First-principles data

Compound; Space group; System; Method; Remark; Result
HfTiO4 (hafnium titanium oxide); P-4m2; -; GLLB-SC; doubtful; mh* (harmonic average over directions) 1.547 m_0
Ca2CdSnF8 (calcium cadmium tin fluoride); P4mm; -; PBE+D3(BJ); -; mh* (harmonic average over directions) 3.203 m_0
WMo3O12 (tungsten molybdenum oxide); Pm; (001)-plane biaxial strain: -1.5%; rev-vdW-DF2; -; "mh* (harmonic average over directions) 1.772 m_0; total energy per atom referenced to zero strain 5.142 meV/atom; mean in-plane normal stress in the tension-positive convention -4.315 GPa"
beta-O7V2Zn2; C2/m; (010)-plane biaxial strain: +1%; PBEsol; doubtful; mh* (harmonic average over directions) 2.442 m_0